Simulation summary

When the gas-phase reaction Mo(OtBu)6 → Mo(OH)(OtBu)5 + Me2C=CH2 is calculated with ωB97M(2)//PBE0-D3(BJ) (remark: not checked against measurements), the H_TS − H_reactants at 298 K, single step is 180.6 kJ/mol.
When the etch step SOCl2(g) → Cl (on 2 Hf) + SOCl (on 2 Hf and 1 O) (SOCl2 breaking its S-Cl bond) on clean monoclinic HfO₂(001) surface (lateral cell area of 1.06 nm²) is calculated with r²SCAN+rVV10 (remark: the surface is metastable, as it has a lower form), the ZPE correction to the adsorption energy before reaction is 0.04 eV and the ΔZPE of reaction (separated reactants → product) is 0.07 eV.
When the reaction Ti(N(CH3)2)* → Ti(CH3NCH2)* + H* on Si/Ti-terminated C54-TiSi2(131) (axes a < b < c) is calculated with rev-vdW-DF2 (remark: the barrier may be too low, as DFT didn't follow the whole path), the d(C–H) at the transition state for the bond being cleaved is 1.53 Å, the magnitude of the imaginary frequency at the transition state in the rigid-slab approximation is 1084 cm^-1, the net adsorbate charge at the transition state from Bader analysis is 0.28 e and the ZPE(TS) − ZPE(reactant state) is -0.14 eV.
We ran HSE06 on intermetallic LiYGa₄ (P6̄m2, #187) (DFT-r2SCAN optimised crystal structure) and found that its specific Sharvin conductance, (0001) plane is 0.0662 ×10¹⁵ S/m², its specific Sharvin conductance, (101̄0) plane is 0.0834 ×10¹⁵ S/m², its specific Sharvin conductance, (112̄0) plane is 0.0841 ×10¹⁵ S/m² and its specific Sharvin conductance, (101̄1) plane is 0.0818 ×10¹⁵ S/m².